Simulation summary

Task: estimate the LAK on r²SCAN geometries result for an In atom (bonded to 5 O; 3.04 Å from the defect) at an O vacancy (charge 0; the missing O was bonded to 2 In and 1 Ga; nearest metals Ga at 1.7 Å, In at 2.0 Å, In at 2.5 Å, Zn at 2.9 Å and In at 3.0 Å) in amorphous InGaZnO4 quenched at 270 K/ps (remark: such values missed their lab check, which had only other elements; a learned potential made the glass; the sign means little, as η is near 1).
Answer: quadrupole coupling C_Q of ¹¹⁵In -362 MHz

Task: estimate the ωB97X-D3(BJ) result for gaseous iPrCp⁻ (singlet, anion of: isopropylcyclopentadienyl radical).
Answer: zero-point energy 4.474 eV

Task: estimate the r²SCAN+rVV10 result for Al-doped rutile TiO2 with 2 Al replacing Ti and 1 O vacancy per 16 formula units (coherent epitaxial (101) film on RuO2, most stable of the arrangements tested, P1 structure) (remark: not checked against measurements; the rutile cell can't hold a distortion that may lower it; for one orientation of the dopants).
Answer: mean bond length of Al 1.895 Å, shortest bond of Al 1.862 Å, effective coordination number of Al 6, largest displacement of Al from its ideal site 0.07 Å, mean bond length of Ti 1.931 Å and shortest bond of Ti 1.755 Å

Task: estimate the B3LYP-D4/C-PCM result for the aqueous cleavage of the B-O bond of [B(OH)3-OSiH3]⁻ (a cluster model of borosilicate glass) by water (helped by H3PO4) (3 further explicit waters, etchant at 1 mol/L, dissociative path) (remark: this method missed its lab check).
Answer: Gibbs energy rise at 25 °C (between the two points that set ωB97M-V's barrier) 44.3 kJ/mol

Task: estimate the HSE06-D3(BJ)//r²SCAN+rVV10 result for the ligand transfer F* + HCl → Cl* + HF, which hands Cl to a top Hf atom (originally bonded to 5 F and 3 O) on F-covered monoclinic HfO2(-111), 18.3 F atoms/nm² (A = 1.31 nm² per surface cell) (remark: r2SCAN+rVV10 missed its lab check on barriers; a higher saddle may lie on the way; no saddle was found; the ligand ends on another atom; the starting site has a lower form; the surface is metastable, as it has a lower form).
Answer: overall barrier (largest rise from any state to a later one, desorption included) 0.68 eV

Q: What does LC-ωPBE-D3(BJ)/SMD//B3LYP-D4 with no outer waters give for the aqueous conversion of [Mn(C2H2N3)(H2O)5]⁺ (octahedral, sextet, ligand bound by 1 ring N) to [Mn(C2H3N3)(OH)(H2O)3]⁺ (trigonal bipyramidal, sextet, ligand bound by 1 ring N, protonated at ring N) (balanced by liquid water; ligand, in any protonation state: 1,2,4-triazole) (remark: not checked against measurements)?
A: The standard Gibbs energy change at 25 °C is 19.1 kJ/mol.

Task: estimate the HSE06 (partly with r²SCAN force constants) + T-matrix and Boltzmann transport result for Cr substituting for In in cubic indium oxide (C2-symmetric In site, charge +1, 2 unpaired electrons, no free-carrier scattering, 1e20 defects/cm³) (remark: the same calculation in r2SCAN missed its lab check on dopants that give free carriers; the defect's scattering is probably a little low; leaves out scattering by the defect's spin or reorientation).
Answer: lattice thermal conductivity at 300 K (free paths limited by boundaries to 20 nm) 3.55 W/(m K), lattice thermal conductivity at 300 K (free paths limited by boundaries to 100 nm) 5.80 W/(m K) and lattice thermal conductivity at 300 K (free paths limited by boundaries to 1000 nm) 9.64 W/(m K)

Q: What does rev-vdW-DF2//r²SCAN+rVV10 give for the removal of one surface atom as SiF4(g) on F-terminated α-cristobalite SiO2(101) surface (4.9 F/nm²) after replacement of 1.2 O atoms per nm² with 2 F each (A = 1.63 nm² per surface cell) (remark: not checked against measurements; an upper bound)?
A: The removal energy (at the easiest site found, with any ligands taken from the surface) is 1.99 eV.

Task: estimate the LC-ωPBE-D3(BJ)/SMD//B3LYP-D4 result for HF-mediated Si–N bond cleavage in the Si(NHSiH3)2(NH2)-NHSiH3 cluster model of SiN_x in water (extra explicit waters: 3, etchant: 1 M, mechanism: associative) (remark: this method missed its lab check; probably overstates the barrier, as another protonated group would leave first; ωB97M-V's Si-N barriers are far below those from measured etch rates).
Answer: Gibbs energy barrier at 25 °C (largest rise from the reactants or any minimum reached first) 64.7 kJ/mol and log10 of the Eyring rate per bond in s⁻¹ (25 °C, 1 mol/L of etchant) 1.5

Task: estimate the rev-vdW-DF2 result for TiCl2 on the silicon-terminated (021) surface of C49-phase TiSi2 (lattice parameters a < c < b).
Answer: net Bader charge on the adsorbate 0.22 e, work function change on adsorption (one adsorbate per 1.36 nm²) 0.23 eV and highest harmonic wavenumber of the adsorbate 401 cm-1

Q: What does DD-RSH-CAM give for N substituting for F in α-calcium fluoride (remark: the carriers may be the host's own; a charge may not be stable; the host's gap may be too wide)?
A: The transition level above valence band (+4/+3) is 2.91 eV, the transition level below conduction band (+4/+3) is 10.43 eV, the transition level above valence band (+3/+2) is 4.63 eV and the transition level below conduction band (+3/+2) is 8.71 eV.

Task: estimate the DFT (r2SCAN) result for a freestanding 1.24-nm-thick (110)-oriented thin film of cobalt monosilicide (CoSi) [P213, No. 198] (24 layers of atoms, both sides ending in Si and cut 0.58 Å out from the next Co/Si plane, temperature 300 K, conduction along [1-10]) (remark: not checked against measurements; magnetic here, unlike the bulk, perhaps spuriously; functionals differ widely on its moments).
Answer: ballistic conductance per width 2.10 G₀/nm, ballistic conductance per cross-sectional area 0.132 ×10¹⁵ S/m², ratio to the bulk's ballistic conductance per area 2.00, ratio to the bulk's conductivity (at the same constant relaxation time) 2.25 and share of the ballistic conductance in the majority spin channel 62 %

Task: estimate the rev-vdW-DF2 result for an ordered monolayer of the phosphonic acid C6H7O3P (R-PO(OH)2 → RPO3H* + H*, R = phenyl, H* on a surface anion) on clean Cu2O(111) surface (packing density 3.23 molecules/nm², 1 per supercell) (remark: a non-stoichiometric surface may be more stable; includes a rearrangement of the surface).
Answer: mean number of bonds to the surface 1 per molecule and bond length from the molecule's O to the surface's Cu 1.85 Å

Q: What does transition-state theory on HSE06-D3(BJ)//r²SCAN+rVV10 give for the reaction HfCp2Me2 → Hf(C5H5)2Me* + Me* (HfCp2Me2 = bis(cyclopentadienyl)dimethylhafnium) on model native oxide of W: a-WO3, 4.1 OH nm⁻² (at a gas pressure of 10 Pa, in a 1.46 nm² simulation cell) (remark: r2SCAN+rVV10 missed its lab check on sticking probabilities; one patch of a glass that a learned potential made; the product can fall back, so it assumes a further step that takes 1 s; with estimated vibrations)?
A: The log10 of the net rate per site in s⁻¹, ignoring competing reactions (150 °C) is 2.4, the log10 of the net rate per site in s⁻¹, ignoring competing reactions (250 °C) is -0.8, the log10 of the net rate per site in s⁻¹, ignoring competing reactions (350 °C) is -3.1 and the log10 of the net rate per site in s⁻¹, ignoring competing reactions (450 °C) is -4.7.

Q: What does r²SCAN+rVV10 give for one Cu adatom on unsupported graphene with a four-atom hole (a C and its three first neighbours) whose 6 dangling bonds are each passivated by one H (at the highest point of the minimum-energy path through the sheet)?
A: The deformation energy of the sheet is 0.89 eV.

Task: estimate the ωB97X-D3(BJ) result for the gas-phase abstraction Rh(Me-amd)(CO)2 + OH → Rh(CH3NC(CH3)NCH2)(CO)2 + H2O (Me-amd: N,N'-dimethylacetamidinate).
Answer: Hirshfeld charge on the Rh in the first product 0.19 e, O-H distance (new bond in the second product) 0.96 Å, O-H Mayer bond order (new bond in the second product) 1.00 and Hirshfeld charge on the O in the second product -0.33 e

Q: What does PBE0-D3(BJ) give for the gas-phase reaction SiH3(OiPr) → SiH2 + iPrOH (remark: not checked against measurements)?
A: The reaction enthalpy at 298 K is 316.8 kJ/mol and the reaction entropy at 298 K and 1 bar is 153 J/(mol K).

Q: What does r²SCAN+rVV10//rev-vdW-DF2 give for the bond scission of adsorbed Al(CH3)I that gives AlI* and CH3* on the Al-terminated (110) surface of Al3Ti (remark: the same calculation in rev-vdW-DF2 missed its lab check; the top lies below the separated reactants or products)?
A: The activation barrier from the adsorbed reactant is 0.47 eV.

Q: What does r²SCAN+rVV10 give for BMe3 adsorbed on Si(100)-(2×1), with one Cl on each dimer atom (adsorbed as the whole molecule, 0.85 per square nanometre) (remark: not checked against measurements)?
A: The adsorption energy (negative if bound) is -0.28 eV.

Q: What does DFT (r2SCAN) give for a Ga atom (bonded to 4 O; 3.90 Å from the defect) at interstitial H (charge -1; as a hydroxyl; nearest metals Ga at 2.4 Å, Ga at 2.5 Å, Ga at 2.5 Å, Ga at 2.6 Å and Ga at 2.9 Å) in amorphous-phase Ga2O3 (remark: such values missed their lab check; a learned potential made the glass; metals trap two of the electrons, and in HSE06 such forms are almost never as stable as charge +1)?
A: The quadrupole coupling C_Q of ⁷¹Ga is 32.7 MHz and the field-gradient asymmetry η is 0.18.

Q: What does rev-vdW-DF2//r²SCAN+rVV10 give for the reaction S(g) → S(surface) on Mo(110) slab, initially bare, with S surface coverage of 3.6 atoms per square nanometre (A = 0.84 nm² per surface cell) (remark: r2SCAN+rVV10 missed its lab check)?
A: The mean reaction energy (from zero up to this coverage) is -6.35 eV.

Task: estimate the DFT (r2SCAN) result for an O atom (bonded to 4 Zn; 3.06 Å from the defect) at an O vacancy (charge +2; the missing O was bonded to 2 In and 1 Zn; nearest metals In at 2.3 Å, Zn at 2.3 Å, In at 2.7 Å, Zn at 2.8 Å and Zn at 2.9 Å) in amorphous In-Zn-O with In:Zn = 1:3 (remark: such values missed their lab check; a learned potential made the glass).
Answer: quadrupole coupling C_Q of ¹⁷O 1.73 MHz and field-gradient asymmetry η 0.36

Task: estimate the BEEF-vdW on rescaled rev-vdW-DF2 geometries result for inward diffusion of H at the Cu(111) surface (the most weakly bound atom of an adsorbed layer of 9.9 H atoms/nm² (5 per cell), with the others left on the surface, from its most stable site on the surface to that up to 2.15 Å deep) (remark: not checked against measurements; the saddle leads to a state with another adatom moved).
Answer: overall barrier (without zero-point energy) 0.73 eV

Task: estimate the DFT (r2SCAN) result for an O atom (bonded to 1 In, 1 Ga and 1 Zn; 3.45 Å from the defect) at interstitial H (charge +1; as a hydroxyl; nearest metals Ga at 2.4 Å, Zn at 2.5 Å, Zn at 2.6 Å, Zn at 2.8 Å and Ga at 2.9 Å) in non-crystalline In–Ga–Zn oxide with [In]:[Ga]:[Zn] = 1:1:2 (remark: not checked against measurements; a learned potential made the glass; without the cell's charged background, about 0.2 eV higher per unit of positive charge; with the core hole its sign may differ).
Answer: initial-state O 1s binding-energy shift (relative to its element's mean in the defect-free film) 0.47 eV and initial-state O 1s binding-energy shift (relative to the same atom without the defect) 0.12 eV